DFT results

* monoclinic Zr5Se5O3 (Cm): r2SCAN crystallographic density D_x 5.563 g/cm3, mean distance to the closest neighbouring atom 2.342 Å, unit cell dimension a 12.03 Å, lattice parameter b 7.074 Å, c-axis length 7.918 Å, β angle of the conventional unit cell 127.2 degrees
* cubic intermetallic HfPtCuIn (F-43m), V_Hf⁰, pure-element reservoirs, 32-atom supercell: PBEsol (remark: doubtful) ΔE_f 1.6 eV
* (1 1 0)-oriented tetragonal intermetallic Ta2MoPd surface (P4/mmm), film thickness 6.9 Å: HSE06 theoretical band-gap energy 0.0 eV
* trigonal intermetallic Au4Ga3Sn3 (P3m1): v2-sregTM (remark: doubtful) density of electronic states g(E) within roughly 0.4 eV on either side of the Fermi level 0.356 states/eV per atom
* orthorhombic CdHg4Se3Te2 (Imm2): LDA (remark: doubtful: it includes the strain energy of another functional's geometry) ΔH_f -0.2 eV atom⁻¹
* MgPb5SSe5 (P2/m): HLE16 theoretical width of the largest electronic gap close to E_F 1.458 eV, theoretical gap between the highest occupied and lowest unoccupied levels 1.458 eV
* (1 1 0)-oriented tetragonal intermetallic ZrTiAg surface (I4mm), film thickness 8.7 Å: HSE06 theoretical band-gap energy 0.0 eV
* (0 1 0)-oriented monoclinic MgCd4SeTe4 surface (Cm), film thickness 4.5 Å: TM (remark: doubtful: it includes the strain energy of another functional's geometry) surface energy γ 0.3 J/m^2
* SrMg2Ag2Sn2 (R-3m), neutral Sr-on-Mg antisite, 28-atom cell, from the pure elements: HSE06 (remark: doubtful: it includes the strain energy of another functional's geometry) ΔE_f 0.8 eV
* ZrTe, neutral Zr-on-Te antisite in a sheet, 36-atom cell, Zr-rich: r2SCAN+D3(BJ)-ATM (remark: doubtful: it includes the strain energy of another functional's geometry) ΔE_f 1.7 eV
* cubic intermetallic RhCoZnAl (F-43m), V_Zn⁰, pure-element reservoirs, 32-atom supercell: r2SCAN ΔE_f 2.6 eV
* Zr3C2S (P63/mmc), neutral S-on-C antisite, 48-atom cell: HSE06 density of electronic states g(E) within roughly 0.4 eV on either side of the Fermi level 0.253 states/eV per atom